Calculated properties

V2WRh9 [P4/mmm, #123] was studied in DFT-r2SCAN, where its average atomic basin volume of vanadium from Bader analysis equals 9.2 Å³, its average atomic basin volume of tungsten from Bader analysis equals 12.9 Å³ and its average atomic basin volume of rhodium from Bader analysis equals 14.7 Å³.
RbTl2AlF6 [R-3m, #166] was studied in DFT-r2SCAN, where its average atomic basin volume of rubidium from Bader analysis equals 26.2 Å³, its average atomic basin volume of thallium from Bader analysis equals 30.4 Å³, its average atomic basin volume of aluminum from Bader analysis equals 3.0 Å³ and its average atomic basin volume of fluorine from Bader analysis equals 14.9 Å³.
Rb3KIn2I6 [C2/m] was studied in r2SCAN+rVV10, where its average atomic basin volume of rubidium from Bader analysis equals 30.4 Å³, its average atomic basin volume of potassium from Bader analysis equals 23.0 Å³, its average atomic basin volume of indium from Bader analysis equals 33.7 Å³ and its average atomic basin volume of iodine from Bader analysis equals 59.6 Å³.
Within DFT-r2SCAN, YRu [P63/mmc, #194] is found to have an average atomic basin volume of yttrium from Bader analysis of 17.0 Å³ and an average atomic basin volume of ruthenium from Bader analysis of 28.9 Å³.
Within r2SCAN+rVV10, C24H16N2 [P-1] is found to have an average atomic basin volume of carbon from Bader analysis of 10.7 Å³, an average atomic basin volume of hydrogen from Bader analysis of 6.4 Å³ and an average atomic basin volume of nitrogen from Bader analysis of 22.1 Å³.
Within r2SCAN+U, MgTi4O8 [F-43m, #216] is found to have an average atomic basin volume of magnesium from Bader analysis of 5.5 Å³, an average atomic basin volume of titanium from Bader analysis of 7.4 Å³ and an average atomic basin volume of oxygen from Bader analysis of 14.7 Å³.
Within r2SCAN+U, Ca2NiOsO6 [P21/c, #14] is found to have an average atomic basin volume of calcium from Bader analysis of 11.1 Å³, an average atomic basin volume of nickel from Bader analysis of 8.6 Å³, an average atomic basin volume of osmium from Bader analysis of 9.9 Å³ and an average atomic basin volume of oxygen from Bader analysis of 12.1 Å³.
Nb2CrFe [P4/mmm, #123] was studied in DFT-r2SCAN, where its average atomic basin volume of niobium from Bader analysis equals 15.1 Å³, its average atomic basin volume of chromium from Bader analysis equals 13.7 Å³ and its average atomic basin volume of iron from Bader analysis equals 14.7 Å³.
PdTe2 [C2/m, #12] was studied in r2SCAN+rVV10, where its average atomic basin volume of palladium from Bader analysis equals 18.6 Å³ and its average atomic basin volume of tellurium from Bader analysis equals 28.4 Å³.
C16H22O10Pb2 [P-1, #2] was studied in r2SCAN+rVV10, where its average atomic basin volume of lead from Bader analysis equals 23.3 Å³, its average atomic basin volume of hydrogen from Bader analysis equals 6.2 Å³, its average atomic basin volume of carbon from Bader analysis equals 8.7 Å³ and its average atomic basin volume of oxygen from Bader analysis equals 15.6 Å³.
Ca2Ag3Zn4Al [P-4m2, #115] was studied in DFT-r2SCAN, where its average atomic basin volume of calcium from Bader analysis equals 14.7 Å³, its average atomic basin volume of silver from Bader analysis equals 25.2 Å³, its average atomic basin volume of zinc from Bader analysis equals 19.5 Å³ and its average atomic basin volume of aluminum from Bader analysis equals 15.9 Å³.
Within DFT-r2SCAN, Sr2Ca2Cu3GaO9 [Ima2, #46] is found to have an average atomic basin volume of strontium from Bader analysis of 16.0 Å³, an average atomic basin volume of calcium from Bader analysis of 11.0 Å³, an average atomic basin volume of copper from Bader analysis of 10.0 Å³, an average atomic basin volume of gallium from Bader analysis of 9.7 Å³ and an average atomic basin volume of oxygen from Bader analysis of 13.1 Å³.